Simulation summary

When a neutral La vacancy in La-Y compound LaY4 in R-3m (35-atom host supercell) is calculated with PBEsol, the N(E) within ~0.4 eV of E_F is 1.544 states/eV per atom.

When a Pb atom occupying a Nb lattice site in 1T-NbSe2 in P-3m1 (x_Pb = 25%) is calculated with MN12-SX, the N(E) within ~0.4 eV of E_F is 0.231 states/eV per atom.

When Ta4Nb2C3 (tantalum niobium carbide) in P3m1 is calculated with revTPSS, the N(E) within ~0.4 eV of E_F is 0.328 states/eV per atom.

When Sn substituting for Al (5-fold site) in Ba2In5Al3 in C222 (1 in 9) is calculated with r2SCAN+SOC, the N(E) within ~0.4 eV of E_F is 0.279 states/eV per atom.

We ran HISS on neutral interstitial Pt in ordered IrPt3Ge0.5Si3.5 in Pm (32-atom host supercell) and found that its N(E) within ~0.4 eV of E_F is 0.136 states/eV per atom.

We ran PBEsol on GeSi12C in R3m and found that its N(E) within ~0.4 eV of E_F is 0.074 states/eV per atom.

When a neutral Ca-on-In antisite (10-fold site) in Ca-Cu-In compound CaCu4In8 in C2/m (26-atom host supercell) is calculated with HSE06, the N(E) within ~0.4 eV of E_F is 0.271 states/eV per atom.

When a neutral vanadium-on-Pd antisite (next to 8 Pd, 3 Pt and 1 V) in V-Pt-Pd compound VPt2Pd6 in Fmmm (27-atom host supercell) is calculated with HSE06, the N(E) within ~0.4 eV of E_F is 0.633 states/eV per atom.

When PtNi3 in I4/mmm is calculated with r2SCAN+rVV10, the N(E) within ~0.4 eV of E_F is 1.114 states/eV per atom, the DOS spin polarization near E_F is -75.33 % and the highest spin magnetic moment among all atomic sites is 0.870 Bohr magnetons.

When a neutral B-on-Ru antisite in Mg3Ru3Ga2B (magnesium ruthenium gallium boride) in P-62m (27-atom host supercell) is calculated with HSE06, the N(E) within ~0.4 eV of E_F is 0.231 states/eV per atom.

We ran PBEsol on GaIn6N2As5 in R3m and found that its N(E) within ~0.4 eV of E_F is 0.119 states/eV per atom.

We ran r2SCAN+SOC on the Ba-Au-Al-Sn compound BaAu2AlSn in P4/nmm and found that its N(E) within ~0.4 eV of E_F is 0.434 states/eV per atom.

We ran SCAN on Ta3B2 (tantalum boride) in P4/mbm and found that its N(E) within ~0.4 eV of E_F is 0.263 states/eV per atom.

When a neutral interstitial B atom in Bi3Y8SbTe4 in R-3m (32-atom host supercell) is calculated with PBEsol, the N(E) within ~0.4 eV of E_F is 0.402 states/eV per atom.

We ran HSE12 on a Nb atom occupying a Mo lattice site in V-Mo compound V3Mo in Fm-3m (1/8 substitution) and found that its N(E) within ~0.4 eV of E_F is 1.034 states/eV per atom.

When a neutral interstitial N atom in V-Pd compound V2Pd in Fd-3m (24-atom host supercell) is calculated with r2SCAN+D3(BJ)+SOC, the N(E) within ~0.4 eV of E_F is 0.845 states/eV per atom.

When a neutral Sc vacancy (next to 4 Pt and 12 Zn) in Sc-Pt-Zn compound Sc3Pt2Zn9 in C2/m (28-atom host supercell) is calculated with PBEsol, the N(E) within ~0.4 eV of E_F is 0.492 states/eV per atom.

When a Cl atom occupying a S lattice site in UPS in P4/nmm (1/8 substitution) is calculated with LDA, the N(E) within ~0.4 eV of E_F is 1.716 states/eV per atom, the DOS spin polarization near E_F is 48.45 %, the M_tot per cell is 14.75 Bohr magnetons and the highest spin magnetic moment among all atomic sites is 1.541 Bohr magnetons.

When Sn3Ge3Si in P1 is calculated with PBEsol, the N(E) within ~0.4 eV of E_F is 0.116 states/eV per atom.

When Mg2Pd6B in Fm-3m is calculated with optB86b-vdW, the N(E) within ~0.4 eV of E_F is 0.454 states/eV per atom.

We ran LAK on RuRhPt2Co2Al6 in I4mm and found that its N(E) within ~0.4 eV of E_F is 0.267 states/eV per atom, its DOS spin polarization near E_F is 20.23 % and its highest spin magnetic moment among all atomic sites is 0.965 Bohr magnetons.

When Nb5WC3 (niobium tungsten carbide) in P3m1 is calculated with BEEF-vdW, the N(E) within ~0.4 eV of E_F is 0.448 states/eV per atom.

When a neutral Nb vacancy in WNbSi3C5 in P3m1 (40-atom host supercell) is calculated with r2SCAN+SOC, the N(E) within ~0.4 eV of E_F is 0.229 states/eV per atom.

We ran HSE06 on a neutral Rh-on-Mg antisite in SrMgRh2Ge2 in P4mm (24-atom cell) and found that its N(E) within ~0.4 eV of E_F is 0.277 states/eV per atom.

When a Li atom occupying an Au lattice site in Y-Pt-Au-In compound YPtAuIn in F-43m (1/8 substitution) is calculated with PBEsol, the N(E) within ~0.4 eV of E_F is 0.463 states/eV per atom.

When the Zr-Nb-Rh compound Zr6NbRh5 in C2/m is calculated with AM05, the N(E) within ~0.4 eV of E_F is 0.780 states/eV per atom.

We ran r2SCAN on Mg3Pt12Au in P4/mmm and found that its N(E) within ~0.4 eV of E_F is 0.768 states/eV per atom.

We ran rev-vdW-DF2 on B2 IrAl in Pm-3m (remark: doubtful) and found that its N(E) within ~0.4 eV of E_F is 0.331 states/eV per atom.

When a Cu atom occupying a Co lattice site (site 1 of 2) in G-phase Al16Co7Ti6 (1/7 substitution) is calculated with HSE06, the N(E) within ~0.4 eV of E_F is 0.392 states/eV per atom.

When Zr3IrRhAuZn3 in P3 is calculated with MGGAC, the N(E) within ~0.4 eV of E_F is 0.594 states/eV per atom.

We ran PBEsol on AgGe2AsP2 in Cc and found that its N(E) within ~0.4 eV of E_F is 0.143 states/eV per atom and its energy of mixing ΔE_mix (reference states: AgGe2P3 and AgGe2As3, both in space group Cc) is 13.95 meV atom⁻¹.

When the Pd-Au-Cu compound Pd2AuCu2 in Cmcm is calculated with rVV10, the N(E) within ~0.4 eV of E_F is 0.592 states/eV per atom.